crystal	symmetry	case	theory	remark	result
zinc blende GaP	F-43m	Ru at the Ga position, net charge -1, S = 1 spin state, roughly trigonal (C_3v)	DD-PBE0 on HSE06 geometries	the ground state is unsure	spin population summed over all Ga atoms 0.33 electrons; spin population summed over all P atoms 0.65 electrons; spin population summed over all Ru atoms 1.02 electrons
beta-Ga2O3	-	defect pair of Li at the Ga position and a H interstitial, net charge 0, electron spin 1/2, host Ga site with 4 bonds to O averaging 1.84 Å, symmetry close to C1	DD-PBE0 on HSE06 geometries	-	spin population summed over all Ga atoms -0.02 electrons; spin population summed over all H atoms 0.00 electrons; spin population summed over all Li atoms 0.00 electrons; spin population summed over all O atoms 1.02 electrons
HfZrO4	Pc	defect pair of Ga at the Hf position and N at the O position, polar orthorhombic polymorph, (001) planes occupied alternately by hafnium and zirconium, net charge +3, electron spin 1/2, at the oxygen position averaging 2.11 Å from 1 Hf and 2 Zr, symmetry close to C1	r²SCAN on HSE06 geometries	-	spin population summed over all Ga atoms 0.02 electrons; spin population summed over all Hf atoms 0.01 electrons; spin population summed over all N atoms 0.52 electrons; spin population summed over all O atoms 0.43 electrons; spin population summed over all Zr atoms 0.02 electrons
InGaZnO4	P2/m	N on O's site next to W on In's site, Ga and Zn ordered in rows, charge +1, spin 1/2, on the In site with 6 O at a mean 2.19 Å and the O site with 1 Ga and 3 In at a mean 2.15 Å, about Cs symmetry	PBEsol on HSE06 geometries	sensitive to the k-mesh	spin population summed over all Ga atoms 0.01 electrons; spin population summed over all In atoms 0.08 electrons; spin population summed over all N atoms -0.02 electrons; spin population summed over all O atoms 0.29 electrons; spin population summed over all W atoms 0.62 electrons; spin population summed over all Zn atoms 0.01 electrons
α-GaN	-	Ir at the Ga position, spin-3/2 defect with charge -1 in a roughly C_3v configuration	HSE06 hybrid DFT	-	spin population summed over all Ga atoms 0.19 electrons; spin population summed over all Ir atoms 2.01 electrons; spin population summed over all N atoms 0.80 electrons
MgO	Fm-3m	defect pair of Ga at the Mg position and Sc at the Mg position, defect charge +1, electron spin 1/2, point symmetry close to C_2v	HSE06 hybrid DFT	this charge is never the stable one	spin population summed over all Ga atoms 0.41 electrons; spin population summed over all Mg atoms 0.07 electrons; spin population summed over all O atoms 0.52 electrons; spin population summed over all Sc atoms 0.00 electrons
Si-I	-	defect pair of substitutional Ga and substitutional S, spin-1/2 defect with charge 0 in a roughly C_3v configuration	PBEsol on HSE06 geometries	probably depends on the cell's size	spin population summed over all Ga atoms 0.02 electrons; spin population summed over all S atoms 0.04 electrons; spin population summed over all Si atoms 0.93 electrons